AgCr5S8 [P21/m] by DFT (r2SCAN) => effective electron mass in the b direction 2.4 m_e, m_e* (13° from [10−1]) 5.7 m_e, m_e* (26° from [101]) 7.6 m_e
NiMoP8 [P-31c] by DFT (r2SCAN) => absorptive part of the interband relative permittivity at 3 eV 19, absorptive part of the interband relative permittivity at 5 eV 17
SnGa4Pt3La2 [P-4m2] by DFT (r2SCAN) => ΔH_f -0.96 eV per atom
Ag3BaSi [I4mm] by DFT (r2SCAN) => unscreened free-electron (Drude) plasma energy 3.43 eV, smallest principal value of unscreened ħω_p 3.22 eV, lowest plasmon excitation energy 10.04 eV, localized surface plasmon resonance quality factor −ε_1/ε_2 at 633 nm 0.05, total solar absorptance of an opaque surface 46 %, visible light transmittance of a 10 nm film 24 %
SnGaAg [Imm2] by DFT (r2SCAN) => ⟨V_Bader⟩(Ag) 19.3 Å³, ⟨V_Bader⟩(Ga) 19.3 Å³, ⟨V_Bader⟩(Sn) 26.6 Å³
Pt6La2BSb [Cm] by DFT (r2SCAN) => ⟨V_Bader⟩(La) 20.7 Å³, ⟨V_Bader⟩(Pt) 21.8 Å³, ⟨V_Bader⟩(B) 7.1 Å³, ⟨V_Bader⟩(Sb) 18.5 Å³
C2H7N9O3 [P-1] by r2SCAN+rVV10 => ⟨V_Bader⟩(C) 6.4 Å³, ⟨V_Bader⟩(H) 2.0 Å³, ⟨V_Bader⟩(O) 15.6 Å³, ⟨V_Bader⟩(N) 12.0 Å³
In3TiHf2 [Cmmm] by DFT (r2SCAN) (remark: metallic, and in good metals electrons carry most of the heat) => K/G 1.68, P-wave velocity V_P 4.26 km s⁻¹, shear-wave speed c_s 2.45 km s⁻¹, average sound velocity 2.72 km s⁻¹, characteristic Debye temperature Θ 295 K, minimum lattice contribution to the thermal conductivity 0.68 W/(m K)
MnOHCl [Pnma] by r2SCAN+U+rVV10 => effective hole mass parallel to a 6.8 m_e, hole eff. mass (b direction) 14 m_e, hole effective mass along [001] 23 m_e
C10H12N2O2S [P-1] by r2SCAN+rVV10 => volume 9.8 Å³/atom
Ga5Ag7Y [Imm2] by DFT (r2SCAN) => zz component of the Y electric-field-gradient tensor in its principal axis system 0.73 ×10²¹ V/m², asymmetry parameter of the electric field gradient at Y 0.08
HfVCo [Amm2] by DFT (r2SCAN) => Hf 5d PDOS at E_F (states/eV/Hf atom) 0.62, V 3d PDOS at E_F (states/eV/V atom) 0.83, Co 3d PDOS at E_F (states/eV/Co atom) 0.77
YLiGe2O6 [C2/c] by r2SCAN shifted to the HSE06 gap => refractive index at 589 nm normal to the bc plane 1.74, refractive index n_b at 589 nm 1.76, c-axis refractive index at 589 nm 1.76
Pt2Fe [C2/m] by DFT (r2SCAN) => shortest Fe–Pt distance 2.61 angstrom
IrCuS2 [P1] by DFT (r2SCAN) => shortest Cu–S distance 2.17 angstrom, shortest Ir–S distance 2.36 angstrom
InNa2CsBr6 [R3] by hybrid DFT (HSE06) => theoretical E_g (direct) 3.79 eV, theoretical E_gap with SO coupling 3.59 eV, theoretical SOC-corrected minimum direct gap 3.62 eV